Calculated properties

When the reaction cyclo[CH2CH2CH2CH2CH2CH2CHCH]* → cyclo[CH2CH2CH2CHCH2CH2CHCH]* + H* on Rh(100) is calculated with r2SCAN+rVV10//rev-vdW-DF2 (remark: not checked against measurements), the reaction energy with each species adsorbed separately is -0.04 eV.
We ran optB88-vdW//rev-vdW-DF2 on the reaction Al(Me-amd)(CH3)2* → Al(Me-amd)(CH3)* + CH3* on Al-terminated Ni2Al3(10-11) (Me-amd: N,N'-dimethylacetamidinate) (remark: this method puts whole depositions too far uphill) and found that its reaction energy with each species adsorbed separately is -0.69 eV.